First-principles data

HSE06 on r²SCAN geometries run on a-InGaZnO₄ (cooling rate 3 K/ps), H atom (neighbours Zn at 1.52 Å (which has 3 O), Zn at 2.11 Å (4 O); nearest O at 2.14 and 2.54 Å) at an O vacancy with one H 2.8 Å away (charge 0; as H on metal; the missing O was bonded to 1 Ga and 3 Zn; the metals nearest to the vacant site are Zn at 1.9 Å, In at 2.2 Å, Zn at 2.6 Å, Zn at 2.7 Å and Zn at 3.1 Å) (remark: a learned potential made the glass; it may ionize in a larger cell; this form is never the stable one in HSE06) finished: s contribution to the local spin moment in the PAW sphere = 0.008 electrons